rhombohedral RhLuH6 [R-3m] by DFT-PBEsol => elastic stiffness constant C13 51.94 GPa, elastic stiffness constant C33 142.6 GPa, elastic stiffness constant C44 38.50 GPa, VRH Poisson's ratio 0.263, longitudinal wave velocity of the polycrystalline aggregate 4.480 km/s, polycrystalline transverse sound velocity 2.540 km/s